1. pristine (100) surface of TiN, reaction [C4H9S]* + WCl5 → Cl* + [C4H9S]WCl4 at a full inhibitor layer of butanethiol (bound by BuSH → C4H9S* + ½ H2; 5.6 per nm²), less one molecule per cell,, A = 1.78 nm², P = 10 Pa: transition-state theory on r2SCAN+rVV10 (remark: not checked against measurements; in the adsorbed product the ligand only bridges to the surface; other bonds change too; the reference layer relaxed to a lower form; with estimated vibrations) Arrhenius activation energy for desorption of the gaseous product at 400 °C 1.15 eV, log10 of the pre-exponential factor for product desorption in s⁻¹ at 400 °C 21.3, log10(k_des/s⁻¹) of the gaseous product at 400 °C 12.7
2. amorphous RuO2 film on Ru(0001) bearing 3.8 OH/nm² (model of the native oxide on Ru), MoCl5 adsorbed on a full inhibitor layer of acetic acid (bound by AcOH + OH* → C2H3O2* + H2O; 3.8 per nm²), less one molecule per cell,, lateral cell area: 1.57 nm²: optB88-vdW//r2SCAN+rVV10 (remark: not checked against measurements; its electronic state is in doubt; one patch of a glass that a learned potential made; the reference layer relaxed to a lower form) non-dissociative adsorption energy (negative if bound) -1.84 eV
3. BC on the Si-terminated (111) surface of NiSi2: rev-vdW-DF2 (remark: this method missed its lab check) formation energy referenced to gas-phase BH3, CH4 and H2 2.11 eV
4. perovskite SrTiO3 with 1 Hf for Ti in 4 formula units, (001) film at +3% biaxial strain, space group P2: r2SCAN+rVV10 (remark: not checked against measurements; for one orientation of the dopants) average Sr bond length 2.758 angstrom, shortest Sr–X bond (X = any bonded atom) 2.587 angstrom, CN_eff(Sr) 10.4, maximum displacement of strontium atoms from their ideal sites 0.17 angstrom, average Hf bond length 2.066 angstrom, shortest Hf–X bond (X = any bonded atom) 2.034 angstrom
5. amorphous SiO2 film surface with an areal OH density of 4.1/nm², reaction O-H* + RuO4 → O-RuO3(OH)* at a full inhibitor layer of butanoic acid (bound by nPrCOOH + OH* → C4H7O2* + H2O; 3.4 per nm²), lateral cell area: 1.45 nm²: r2SCAN+rVV10 (remark: not checked against measurements; an unconfirmed saddle; one patch of a glass that a learned potential made; the slab has a lower form) ETS − E(separated reactants) 1.43 eV, ΔE‡ (from the adsorbed state) 1.99 eV, ΔETS = ETS(with inhibitor) − ETS(without inhibitor), best site on each surface 0.79 eV
6. monoclinic hafnia (space group P2_1/c), substitutional strontium impurity at the hafnium site (SrHf), total magnetization (μB): 0 for q = 0, 1 for q = -1, metastable minimum for q = -1: r2SCAN meta-GGA (remark: one charge is never the lowest (negative U); from an extrapolated curve; such values missed their lab check) Franck–Condon energy EFC in final charge state 0, from the ground-state geometry of initial charge state -1 3.28 eV
7. aqueous cleavage of the Si-N bond of Si(NH2)3-NH2 (a cluster model of silicon nitride) by NH2OH (by its O), microsolvated by 3 extra waters, 1 mol/L etchant, associative route: DLPNO-CCSD(T)/CBS//B3LYP-D4 plus ωB97M-V/SMD solvation (remark: this method missed its lab check; ωB97M-V's Si-N barriers are far below those from measured etch rates) effective activation Gibbs energy at 25 °C (maximum rise above the lowest preceding minimum, reactants included) 68.8 kJ/mol, log₁₀(k_TST/s⁻¹) per bond (25 °C, [etchant] = 1 M) 0.7
8. rhodium metal (Rh) (space group Fm-3m), constant hydrostatic P = −2 GPa, tension ∥ [111], other σij relaxed, σ and ε referenced to the state under P alone: r2SCAN meta-GGA (remark: run without spin, though a magnetic state lies lower at the highest stress; past the first instability in r2SCAN) minimum Rh–Rh distance at maximum stress among atoms that are neighbors in the unstrained crystal 2.62 angstrom, max. Rh-Rh interatomic distance at max. stress (zero-strain neighbor list) 3.04 angstrom
9. three-coordinated Si defect (2 × Si, 1 × O neighbors) near the interface of Si(001) with HfO2, 0.4 Å into the Si from interface 1, the upper (001) face of Si against HfO2, total charge 0, reaction: Si-H → bare Si + H on a nearby anion: HSE06 + transition-state theory with a kT/h prefactor (remark: one path at one site in one model; this method missed its lab check) log10 of the forward rate constant (s⁻¹) from the ZPE-corrected barrier at 125 °C -8.3, log10 of the forward rate constant (s⁻¹) from the ZPE-corrected barrier at 400 °C 0.6
10. the gas-phase reaction Hf(CH3O)(MeCp)2(CH3) + cyclo[NHSiH2NHSiH2] → Hf(cyclo[NSiH2NHSiH2])(CH3O)(MeCp)2 + CH4, second reactant: a molecular model of a silazane ring of two Si; surface modeled: silicon nitride: ωB97X-D3(BJ) first reactant's reacting Hf–C bond length 2.27 angstrom, Hf–C Mayer bond order in the first reactant (reacting bond) 1.07, q_Hirshfeld(Hf) in the first reactant 0.56 e
11. La- and Nb-codoped o-HfO2 (Pca2₁), La at 6.25% and Nb at 6.25% of the cation sublattice, one Hf28La2Nb2O64 quasi-random supercell as a single-domain (001) film, equibiaxial strain of -2%, Voigt axes set with 1 on the long axis and 3 on the polarization vector counted from the fluorite structure: r2SCAN meta-GGA (remark: not checked against measurements) elastic constant C44 93 GPa, elastic constant C55 95 GPa, elastic constant C66 142 GPa
12. 2D GeSe (monolayer, SnS prototype), zigzag strain: +2%, armchair axis: fixed, ions relaxed, initial structure: polar: r2SCAN meta-GGA (remark: not checked against measurements) VBM relative to the vacuum level above -5.233 eV, conduction band minimum relative to the top vacuum level -3.288 eV